{"compound": "Ti2IrPtSi4", "space_group": "Pm", "system": "Mg dopant on a Ti site (MgTi) (site 2 of 2), 1 out of 8", "method": "DFT-PBEsol", "DOS near E_F (about ±0.4 eV) [states/eV per atom]": 0.449}
{"compound": "Ni6In2BiSb", "space_group": "P2", "method": "DFT (r2SCAN)", "DOS near E_F (about ±0.4 eV) [states/eV per atom]": 0.547}
{"compound": "η2-AlCu", "space_group": "C2/m", "method": "DFT-PBEsol", "DOS near E_F (about ±0.4 eV) [states/eV per atom]": 0.212}
{"compound": "Si2CGe", "space_group": "P3m1", "method": "DFT (LDA)", "DOS near E_F (about ±0.4 eV) [states/eV per atom]": 0.174}
{"compound": "C49 HfGe2", "system": "neutral H interstitial defect (H_{i}), 30-atom host supercell", "method": "DFT (r2SCAN)", "DOS near E_F (about ±0.4 eV) [states/eV per atom]": 0.289}
{"compound": "ZrSeTe", "space_group": "P3m1", "system": "neutral interstitial Se (Se_{i}), 27-atom host supercell", "method": "DFT (LDA)", "DOS near E_F (about ±0.4 eV) [states/eV per atom]": 0.365}
{"compound": "LuCu5", "space_group": "I-4m2", "system": "neutral vacancy on the Cu sublattice (VCu) (16-fold site), biaxial ε_∥ = -2% on (001), 24 atoms/cell", "method": "DFT-PBEsol", "DOS near E_F (about ±0.4 eV) [states/eV per atom]": 0.458}
{"compound": "PtAuSn3Ge5", "space_group": "P1", "method": "DFT-PBE", "DOS near E_F (about ±0.4 eV) [states/eV per atom]": 0.373}